Simulation summary

When a surface Hf atom (bonded to 6 O, and to Cl of the adsorbate; 1.1 Å below the adsorbate-free surface's top heavy atom; one of 2 alike) beside intact adsorbed HfCl4 on hydroxylated monoclinic HfO<sub>2</sub> (001) facet with 7.6 μ-OH groups per nm² (coverage 0.95 per nm²) is calculated with r2SCAN ΔSCF on r2SCAN+rVV10 geometries (remark: its lab check passed, but had no case like this; partly dissociated, with a bond stretched by over 18%; its calibration, in a metal, may not carry over; less sure for a transition metal in a compound), the core-level Hf 4f7/2 binding energy (from the vacuum level of the adsorbate-free surface, calibrated to one measured line) is 21.34 eV.